[WC] AgCrTe₂ (R3̄m, No. 166), (101̄0) slab, 5.7 Å slab (remark: doubtful: it includes the strain energy of another functional's geometry): surface energy γ = 0.47 J m⁻²
[vdW-DF2] Ba₂Zr₆O₁₃ (C2/m, No. 12), neutral Li in an interstitial position, supercell of 42 atoms: electronic DOS in a window of about ±0.4 eV centered on the Fermi energy = 0.243 states/eV per atom
[DFT (LDA)] NaCrSe₂ (R3m, No. 160), (112̄0) slab, 7.4 Å slab: largest atomic spin magnetic moment = 3.425 μB
[DFT-r2SCAN] BeZn₃S₂Se₂ (Cmm2, No. 35), neutral Zn vacancy (site 2 of 2), 32-atom supercell, referenced to the pure elements: ΔE_f = 3.98 eV